Simulation summary

Formula, Space group, System, Functional, Result
corundum (Al2O3), -, "phosphorus substituting for oxygen (P_O), charge 0, spin 1/2, about C2 symmetry, nucleus: Al with 6 O at 1.86 to 1.97 Å, 4.71 Å from the atom with the most spin, mean of 2 alike", DD-PBE0 on HSE06 geometries, ²⁷Al quadrupolar coupling constant 1.99 MHz; Voronoi spin population of the atom 0.005 electrons
wurtzite AlN, P63mc, "B on Al's site next to a vacancy of Al, charge 0, spin 3/2, about C1 symmetry, nucleus: Al with 4 N at 1.86 to 1.93 Å, 3.57 Å from the atom with the most spin", DFT-HSE06, ²⁷Al quadrupolar coupling constant 4.21 MHz; η_Q 0.88; Voronoi spin population of the atom -0.001 electrons; N_s↑ − N_s↓ in the atom's PAW sphere -0.003 electrons; N_p↑ − N_p↓ in the atom's PAW sphere -0.004 electrons; d contribution to the site's PAW-sphere spin magnetisation 0.004 electrons